Calculated properties

clean tungsten (110) surface, MoF6 adsorbed on a full inhibitor layer of ethanol (bound by EtOH → C2H5O* + ½ H2; 6.7 per nm²), 1.48 nm² cell, gas at 10 Pa
functional: transition-state theory on r2SCAN+rVV10
remark: not checked against measurements; it binds more strongly between the inhibitors; the adsorbed precursor is ionized, so this holds only at about one per cell; with estimated vibrations
log10 of the equilibrium site occupancy (fraction of sites) by the intact molecule at 400 °C, neglecting reactions: 0.0

O-terminated TiN(111) with 1 ML O on the sites of the next N layer and H on 1/3 of the O atoms, (1,3-cyclohexadiene)(p-cymene)ruthenium adsorbed, 0.93 nm² cell, gas at 10 Pa
functional: transition-state theory on rev-vdW-DF2//r2SCAN+rVV10
remark: not checked against measurements; crowded by its periodic images
log10 of the equilibrium site occupancy (fraction of sites) by the intact molecule at 250 °C, neglecting reactions: -4.0

amorphous SiO2 with 4.1 OH per nm², (ethylcyclopentadienyl)(pyrrolyl)ruthenium adsorbed on a full inhibitor layer of (dimethylamino)trimethylsilane (bound by SiMe3(NMe2) + H* → SiC3H9* + C2H7N; 2.8 per nm²), 1.45 nm² cell, gas at 10 Pa
functional: transition-state theory on optB88-vdW//r2SCAN+rVV10
remark: not checked against measurements; one patch of a glass that a learned potential made; the slab has a lower form; with estimated vibrations
log10 of the equilibrium site occupancy (fraction of sites) by the intact molecule at 250 °C, neglecting reactions: -6.7

m-HfO₂(-111) with surface hydroxyls present as bridging OH (2.3 nm⁻²) and terminal OH (2.3 nm⁻²), MoO2Cl2 adsorbed on a full inhibitor layer of (dimethylamino)trimethylsilane (bound by SiMe3(NMe2) + H* → SiC3H9* + C2H7N; 3.1 per nm²), 1.31 nm² cell, gas at 10 Pa
functional: transition-state theory on HSE06-D3(BJ)//r2SCAN+rVV10
remark: not checked against measurements; with estimated vibrations
log10 of the equilibrium site occupancy (fraction of sites) by the intact molecule at 400 °C, neglecting reactions: -9.5